DFT results

Formula, Space group, Theory, Re εr at 633 nm wavelength, Im(ε) at 633 nm
ZrFeSi2, Pnma, r²SCAN, 12, 30